GGA-PBEsol run on Ni₄Co₃V (I4/mmm), (100) face, thickness t = 6.9 Å (remark: doubtful) finished: electronic DOS in a window of about ±0.2 eV centered on the Fermi energy = 1.253 states/eV per atom, spin polarisation near the Fermi level = -52.85 %, largest single-site spin moment (m_max) = 1.869 μB
GGA-PBEsol run on Hf2W2C3Si (P63/mmc), P substituting for C (next to 6 W), 5.56% P finished: electronic DOS in a window of about ±0.4 eV centered on the Fermi energy = 0.368 states/eV per atom
vdW-DF2 run on Ge₇S₂SeTe₄ (Cm), substitutional bismuth on the tellurium site (Bi_Te) (site 4 of 4), sublattice concentration 1/12 finished: theoretical energy separation between the highest filled and lowest empty states = 0.000 eV
r²SCAN+D3(BJ)-ATM run on ordered W₀.₆Mo₀.₄S₂ (Cm), 2D sheet, number of layers: 1 finished: ionization potential = 6.01 eV